Compound & Symmetry & System & Functional & net magnetization [μB/atom] \\
\hline
Tl2CuNiCl6 & P-3m1 & - & WC & 0.10 \\
Fe4IrPdSi2 & P-4m2 & - & r2SCAN meta-GGA & 1.34 \\
trigonal Ba1 Co4 O8 Sr1 & P-3 & +3% uniaxial strain along [0001], other dimensions held & HSE06 hybrid DFT & 0.00 \\
orthorhombic Ag4 Co1 & Ibam & +1.5% uniaxial strain along [100] & HSE06 hybrid DFT & 0.42 \\